With r2SCAN+rVV10, we obtain for amorphous Si83Al17 oxynitride with 46% N (remark: a learned potential made the glass) a material density of 2.727 g cm⁻³, a Young's modulus E of 159 GPa, an average number of nearest neighbors per cation of 4.04, an average bond distance of 1.709 Å and an energy of formation from the elements of -2.02 eV per atom.